hydroxylated α-Al2O3(0001), with 15.3 bridging OH per nm², O atom (in a molecule with no bond to the surface; bonded to H and C; accepting 2 H bonds from O, donating an H bond to O) of intact adsorbed iPrOH, coverage 0.73 per nm² / r2SCAN ΔSCF on r2SCAN+rVV10 geometries / BE(O 1s) relative to E_vac of the surface prior to adsorption (single-line experimental calibration): 536.54 eV / XPS chemical shift of O 1s from the substrate component: 2.30 eV / initial-state term of ΔE_B(O 1s) relative to the substrate line: 1.52 eV / ΔBE_final(O 1s) vs. substrate peak: 0.78 eV
Si0.5Ge0.5(100)-(2×1), with one Cl on each dimer atom, etch step (*Si)SiCl3 + Cl2(g) → *SiCl + SiCl4(g) (Cl2 breaking the last Si-Si back bond; once the site has reacted with 2 Cl2), 1.22 nm² cell / r2SCAN+rVV10 (remark: includes the strain of a crowded layer; one random arrangement of the alloy) / zero-point energy correction to the reaction energy, from separated reactants to separated products: 0.04 eV
the gas-phase protolysis HfCl4 + N2H4 → Hf(NH2NH)Cl3 + HCl / PBE0-D3(BJ)//ωB97X-D3(BJ) (remark: the same calculation in ωB97M-V missed its lab check on activation energies; the saddle lies below the separated products) / ΔH‡ (298 K, singlet path, vs. separated reactants): 10.3 kJ/mol
LuPtSn (space group P6̄2m, No. 189), at the r2SCAN equilibrium geometry / r2SCAN + spin-orbit coupling + Boltzmann transport with a constant mean free path (remark: the same calculation in r2SCAN missed its lab check; so anisotropic that a polycrystal's value can lie far from the mean) / Hall carrier concentration n_H at 295 K (from the magnitude of the mean R_H): 0.494 ×10²² cm⁻³ / carrier Hall mobility normalised to a mean free path of 1 nm at 295 K: 4.67 cm2/V·s
bimolecular gas-phase addition step SiH₂Cl₂ + WOCl₄ → W(SiH₂ClO)Cl₅ / transition-state theory with Eckart tunneling on CCSD(T)//ωB97X-D3(BJ) (remark: not checked against measurements; may be far slower at low pressure; its basis overbinds saddles with such heavy atoms, so the barrier is probably too low) / log10 k at 100 °C (high-pressure limit, k in cm³ molecule⁻¹ s⁻¹): -29.1 / log10 k at 200 °C (high-pressure limit, k in cm³ molecule⁻¹ s⁻¹): -26.2 / log10 k at 300 °C (high-pressure limit, k in cm³ molecule⁻¹ s⁻¹): -24.2 / log10 k at 400 °C (high-pressure limit, k in cm³ molecule⁻¹ s⁻¹): -22.8
an N dangling bond (backed by three Ga) near the interface of SiO2 on the polar faces of Al0.25Ga0.75N, 0.9 Å into the Al0.25Ga0.75N from interface 2, the N face, (000-1), of Al0.25Ga0.75N against SiO2, total charge +1, reaction: N-H + H on an anion → bare N + H2 / HSE06 hybrid DFT (remark: one path at one site in one model; not checked against measurements) / E_IS relative to isolated DB⁰ + H₂(g) + h⁺ at the Al₀.₂₅Ga₀.₇₅N VBM: -5.86 eV
alpha-quartz SiO2 (space group P3221), S on O's site next to interstitial Cu, charge +1 / r2SCAN meta-GGA / Q_O (Bader, single atom at r = 3.2 Å from the defect centre): -1.62 e / Q_O (Bader, single atom at r = 3.3 Å from the defect centre): -1.62 e / Q_O (Bader, single atom at r = 3.5 Å from the defect centre): -1.63 e / Q_Si (Bader, single atom at r = 3.5 Å from the defect centre): 3.25 e / Q_O (Bader, single atom at r = 3.6 Å from the defect centre): -1.62 e / Q_O (Bader, single atom at r = 3.7 Å from the defect centre): -1.63 e
LuGa₃ (space group Pm3̄m, No. 221), no grain boundaries, completely diffuse surface scattering, orientation average / r2SCAN + spin-orbit coupling + a Boltzmann size-effect model (remark: not checked against measurements; its bulk resistivity comes from a calculation that missed its lab check) / ρ_film (5 nm, 295 K): 21.9 μΩ·cm / ρ_film (10 nm, 295 K): 17.4 μΩ·cm / ρ_film (20 nm, 295 K): 15.1 μΩ·cm / ρ_film (50 nm, 295 K): 13.7 μΩ·cm
decomposition of adsorbed SiO to O and Si adatoms over nickel-terminated delta-Ni₂Si(100) (lattice constants ordered b < a < c) / RPBE//rev-vdW-DF2 (remark: not checked against measurements; the surface itself rearranges) / reaction energy E_rxn, non-interacting separate adsorbates: 0.01 eV
otherwise H-terminated Si(001)-2×1, band of the antisymmetric Si-H stretch of SiH3 bonded to Ge (2 modes per cell) at the reacting site after the step SiH3Cl(g) → SiH3* + Cl* (at the two atoms of one dimer (bare Ge and bare Ge)), simulation cell of 2.4 nm² / r2SCAN+rVV10 (remark: the product may have lower forms) / harmonic freq. (intensity-weighted avg.): 2221 1/cm / fundamental frequency in the Morse oscillator model: 2144 1/cm / ω_harm (D in place of H): 1605 1/cm
zircon-type hafnium(IV) silicate, H interstitial defect (Hᵢ), total magnetic moment 1 μB for q = 0 and 0 μB for q = -1 / DD-r2SCAN (remark: one charge is never the lowest (negative U); one vibration describes it poorly; from an extrapolated curve; such barriers missed their lab check, and real ones can be far lower) / height of the crossing point above the initial-state minimum in the configuration coordinate diagram, electron capture at q = 0: 0.24 eV
gaseous WF6(NHMe2)⁺, doublet, in loosely held pieces, cation of: (dimethylamine)hexafluorotungsten / ωB97X-D3(BJ) / shortest W–F distance: 1.816 Å / d(W–N): 4.352 Å
InMe3 adsorbed on bare wurtzite ZnO(10-10), coverage 0.75 per nm², reacted: split into InC2H6 (on O) and CH3 (on Zn), 1 In-C bond opened / ωB97M-V//r2SCAN+rVV10 (remark: not checked against measurements; other products may be lower) / energy change on reactive adsorption of the gas-phase molecule (negative if exothermic): -1.99 eV
bare Cu(111) surface, reaction [C4H9O3P]H* + Hf(NEtMe)4 → [C4H9O3P]Hf(NEtMe)3* + HNEtMe (Hf(NEtMe)4 = tetrakis(ethylmethylamido)hafnium) at a full inhibitor layer of butylphosphonic acid (bound by BuPO3H2 → PC4H10O3* + ½ H2; 5.4 per nm²), less one molecule per cell,, surface cell area 1.48 nm², p = 10 Pa / transition-state theory on rev-vdW-DF2//r2SCAN+rVV10 (remark: not checked against measurements; a chelated product may be lower; a product has no bond to the surface, and might desorb; the reference layer relaxed to a lower form; the separated products may be too high; with estimated vibrations) / E_a for desorption of the gaseous product (Arrhenius, 250 °C): 0.74 eV / base-10 logarithm of the product desorption rate constant in s⁻¹ at 250 °C: 7.8
am-HfO₂ with a surface OH concentration of 6.7 per nm², C atom (in CH2O; bonded to 2 H and O, and to O of the surface) of reacted HCHO (turned into CH3O2 (with OH from the slab, on Hf)), 0.84 nm⁻² coverage / r2SCAN on r2SCAN+rVV10 geometries (remark: one small patch, and a learned potential made the glass; other products may be lower) / Bader atomic charge q(C) in the electronic ground state: 1.05 e / Bader charge on core-ionised C, counting the hole's positive charge: -0.03 e / increase in the adsorbate's Bader electron population with the core hole (an overestimate of the charge transfer): 0.71
Si2N2O (space group Cmc21), vacancy of N next to a vacancy of Si, charge +1, spin 1, about C1 symmetry, nucleus: N with 1 N at 1.40 Å and 2 Si at 1.87 to 1.93 Å, 3.67 Å from the atom with the most spin / r2SCAN on HSE06 geometries / e²Qq/h (¹⁴N): 4.21 MHz / Voronoi atomic spin population ρ: 0.402 electrons
inward diffusion of O at the Si-terminated C54-TiSi2(111) surface, axes a < b < c, the most weakly bound atom of an adsorbed layer of 4.4 O atoms/nm² (3 per cell), with the others left on the surface, from its most stable site on the surface to that up to 2.15 Å deep / RPBE + harmonic transition-state theory on rescaled rev-vdW-DF2 geometries and vibrations (remark: not checked against measurements; the clean surface is partly reconstructed) / decadic logarithm of the 200 °C rate coefficient in s⁻¹: -2.8 / decadic logarithm of the 300 °C rate coefficient in s⁻¹: -0.1 / decadic logarithm of the 400 °C rate coefficient in s⁻¹: 1.8
α-beryllium monoxide, substitutional Y on the Be site (Y_Be) / r2SCAN meta-GGA / N_unpaired (q = +1): 0.0 / N_unpaired (q = 0): 1 / N_unpaired (q = -1): 0.0 / N_unpaired (q = -2): 1 / N_unpaired (q = -3): 0.0 / Y local moment for q = 0 (PAW sphere): 0.62 μ_B
gaseous SeEt2, name: diethylselenium / binary-encounter-Bethe (BEB) theory on Hartree-Fock orbitals with an ωB97M-V threshold (remark: not checked against measurements) / total electron-impact ionization cross section at 10 eV: 0.594 Å² / total electron-impact ionization cross section at 12 eV: 1.32 Å² / total electron-impact ionization cross section at 15 eV: 2.86 Å² / total electron-impact ionization cross section at 20 eV: 6.28 Å² / total electron-impact ionization cross section at 30 eV: 11.1 Å² / total electron-impact ionization cross section at 50 eV: 14.9 Å²
amorphous In-Ga-Zn oxide (In:Ga:Zn = 2:2:1), Ga atom (bonded to 5 O; 3.34 Å from the defect) at interstitial H (charge -1; as H on metal; nearest metals In at 1.8 Å, In at 2.1 Å, Ga at 3.3 Å, Zn at 3.4 Å and In at 3.6 Å) / LAK on r2SCAN geometries (remark: such values missed their lab check; a learned potential made the glass; usually not the lowest form at this charge) / ⁷¹Ga C_Q: -16.0 MHz
indium gallium oxide (amorphous, 1 In per 1 Ga), In atom (bonded to 5 O; to 6 O without the defect; 2.52 Å from the defect) at an O vacancy (charge +2; the missing O was bonded to 3 In and 1 Ga; nearest metals Ga at 2.0 Å, In at 2.3 Å, In at 2.5 Å, In at 2.7 Å and In at 3.3 Å) / LAK on r2SCAN geometries (remark: such values missed their lab check, which had only other elements; a learned potential made the glass) / nuclear quadrupole interaction constant C_Q(¹¹⁵In): -105 MHz
amorphous InGaZnO4 of low density (5.53 g/cm³), O atom (bonded to 1 In, 1 Ga and 1 Zn; 2.76 Å from the defect) at an O vacancy holding two H (charge 0; as two H on metals; the missing O was bonded to 1 Ga and 2 Zn; nearest metals Zn at 1.7 Å, Ga at 2.2 Å, Zn at 2.6 Å, Zn at 3.3 Å and Ga at 3.7 Å) / HSE06 on r2SCAN geometries (remark: such values missed their lab check; a learned potential made the glass; includes a lasting rearrangement of the glass) / ¹⁷O quadrupolar coupling constant C_Q: 5.61 MHz
non-crystalline In–Ga–Zn oxide with [In]:[Ga]:[Zn] = 3:2:1, Ga atom (bonded to 4 O; 3.51 Å from the defect) at interstitial H (charge -1; as H on metal; nearest metals In at 1.7 Å, In at 2.0 Å, Ga at 2.6 Å, Ga at 2.7 Å and Ga at 3.5 Å) / HSE06 on r2SCAN geometries (remark: such values missed their lab check; a learned potential made the glass; usually not the lowest form at this charge) / ⁷¹Ga C_Q: -21.5 MHz
TiN(001)/a-HfO₂/TiN(001) (+5.2 O/nm²), O atom (bonded to 1 Ti at 1.90 Å and 2 Hf at 1.98 to 2.38 Å; 3.0 Å from the defect's centre; 2.3 Å into the amorphous HfO2 from the electrode's outer plane) at interstitial Cl (2.3 Å into the amorphous HfO2 from the electrode's outer plane) in a stack / LAK ΔSCF on r2SCAN geometries (remark: atoms' shifts narrowly missed their lab check; one small model of the interface; the stack has a lower, rebuilt form; includes a wider rearrangement of the stack) / O 1s core-level shift relative to the same atom in the defect-free structure: -0.52 eV
amorphous Ga2O3, Ga atom (bonded to 5 O at 1.85 to 2.02 Å) (the 2nd highest in coupling of 3 such), defect-free, quenched sample 2 / HSE06 on r2SCAN geometries (remark: such values missed their lab check; a learned potential made the glass) / ⁷¹Ga C_Q: -12.9 MHz
polar orthorhombic (Pca21) ZrO2 with Sc on 12.5% of the cation sites and Nb on 12.5% of the cation sites, stress-free, one quasi-random Zr24Sc4Nb4O64 cell, uniform polarization reversal with the polar and spacer layers swapping roles / r2SCAN+rVV10 (remark: not checked against measurements; another path to the same state is lower) / ferroelectric switching barrier: 80.1 meV per formula unit
amorphous WO₃ with 4.1 OH/nm² (model of the native oxide on W), reaction [C2H3O2]* + HfCl4 → Cl* + [C2H3O2]HfCl3 at a full inhibitor layer of acetic acid (bound by AcOH + OH* → C2H3O2* + H2O; 3.4 per nm²), less one molecule per cell,, supercell area of 1.46 nm² / optB88-vdW//r2SCAN+rVV10 (remark: not checked against measurements; in the adsorbed product the ligand only bridges to the surface; one patch of a glass that a learned potential made) / final-state energy with products adsorbed, relative to reactants at infinite separation: -0.36 eV
niobium(III) nitride (space group P6̄m2, No. 187), H bound to the N vacancy, H with 6 Nb and 2 N neighbors / r2SCAN meta-GGA (remark: not checked against measurements) / interstitial H–vacancy binding energy without zero-point correction (positive = attractive): 0.47 eV / interstitial H–vacancy binding energy including zero-point energy (positive = attractive): 0.63 eV
fluorinated monoclinic ZrO2(001), with 7.5 bridging F per nm², recoil ejection of F from the surface, momentum imparted along the outward normal to the topmost atom, F, held to the surface by 2 F-Zr bonds, 1.07 nm² surface cell at 0 K / HSE06 on r2SCAN geometries (remark: not checked against measurements) / energy to remove a neutral F atom to infinity without relaxation: 6.83 eV
non-crystalline In–Ga–Zn oxide with [In]:[Ga]:[Zn] = 1:3:6, Zn atom (bonded to 3 O; 2.52 Å from the defect) at interstitial H (charge -1; as a hydroxyl; nearest metals Zn at 2.4 Å, Zn at 2.5 Å, Ga at 2.8 Å, Ga at 2.9 Å and Zn at 2.9 Å) / HSE06 on r2SCAN geometries (remark: such values missed their lab check; a learned potential made the glass; it may ionize in a larger cell; metals trap two of the electrons, and in HSE06 such forms are almost never as stable as charge +1) / C_Q (e²qQ/h) of ⁶⁷Zn: -22.9 MHz
the gas-phase silylation WOCl4 + SiH2Cl2 → WO(SiHCl2)Cl3 + HCl / transition-state theory with Eckart tunneling on r2SCAN-D4//ωB97X-D3(BJ) (ωB97X-V for some structures) (remark: not checked against measurements) / log10 k at 100 °C (high-pressure limit, k in cm³ molecule⁻¹ s⁻¹): -32.7 / log10 k at 200 °C (high-pressure limit, k in cm³ molecule⁻¹ s⁻¹): -28.8 / log10 k at 300 °C (high-pressure limit, k in cm³ molecule⁻¹ s⁻¹): -26.3 / log10 k at 400 °C (high-pressure limit, k in cm³ molecule⁻¹ s⁻¹): -24.5
Ni/Si-terminated NiSi(010) with one Si atom 1.6 Å below the surface replaced by Al, c > a > b cell setting / r2SCAN+rVV10 on rescaled rev-vdW-DF2 geometries (remark: the same calculation in rev-vdW-DF2 missed its lab check on pure metals) / Al_Si defect formation energy with chemical potentials from solid Al and solid Si: 0.08 eV / segregation energy E_seg with respect to the same type of site at a depth of 5.0 Å (negative if this site is favoured): 0.08 eV